Crystal, System, Theory, Remark, log10 of the reverse reaction rate per site in s⁻¹ at unit coverages and 300 °C
conversion of AlH(N(CH₃)₂) adsorbed on Mo(110) into surface-bound Al(N(CH₃)₂) and one hydrogen adatom, -, harmonic transition-state theory on optB88-vdW//rev-vdW-DF2, the same calculation in rev-vdW-DF2 missed its lab check on barriers, 10.8
the reaction SiH3N(C(CH3)(NCH3))(CH3)* → Me-amd* + SiH3* on Ru(10-11), "Me-amd: N,N'-dimethylacetamidinate", harmonic transition-state theory on RPBE//rev-vdW-DF2, "it probably has a faster way to split; only an estimate, as no saddle converged; a reactant or product has no intact minimum", -9.9